reaction Ir(hfac)(CO)2* + O* → Ir(CF3C(O)CC(CF3)O)(CO)2* + OH* on Ir(111) precovered with 5.0 O per nm², 1.61 nm² cell, hfac: hexafluoroacetylacetonate by harmonic transition-state theory on RPBE//rev-vdW-DF2 (remark: may be too fast, as any rise to the separated fragments isn't counted) => log10 k$_{fwd}$ (s⁻¹ per site, unit coverages) at 200 °C -15.4, log10 k$_{fwd}$ (s⁻¹ per site, unit coverages) at 300 °C -10.6, log10 k$_{fwd}$ (s⁻¹ per site, unit coverages) at 400 °C -7.2
splitting of RuCl₂(CO)₃* into RuCl₂(CO)₂* and CO* on the (0001) face of ruthenium with preadsorbed boron at 23.6 × 10¹⁴ cm⁻², 1.02 nm² cell by harmonic transition-state theory on optB88-vdW//rev-vdW-DF2 (remark: the same calculation in rev-vdW-DF2 missed its lab check on clean surfaces' barriers; the surface itself rearranges; the layer has a lower arrangement that the search missed; the barrier may be too high, as the path starts above the reactants' lowest state; the saddle has no imaginary mode on a rigid slab; the search may have missed a lower arrangement of the layer; a lower path, on which other bonds change too, may exist; may be too fast, as any rise to the separated fragments isn't counted) => log10(k$_1$/s⁻¹), forward step, T = 200 °C 7.3, log10(k$_1$/s⁻¹), forward step, T = 300 °C 8.2, log10(k$_1$/s⁻¹), forward step, T = 400 °C 8.8
the reaction RhCp(CO)2* → Rh(cyclo[CCHCHCHCH])(CO)2* + H* on Rh(100) by harmonic transition-state theory on rev-vdW-DF2 (remark: this method missed its lab check on barriers; an adsorbate's ring lies on the surface, and has nearly left its metal) => log10(k$_1$/s⁻¹), forward step, T = 200 °C 9.0, log10(k$_1$/s⁻¹), forward step, T = 300 °C 9.7, log10(k$_1$/s⁻¹), forward step, T = 400 °C 10.3, log10 of the reverse rate coefficient in s⁻¹ per surface site at 300 °C, for unit coverages of the reacting species 3.2